{"compound": "tetragonal CuHf₄Zn₃(110) surface", "space_group": "P4/mmm", "system": "9.1 Å film", "method": "r2SCAN+D3(BJ)", "surface energy [J/m2]": 2.23}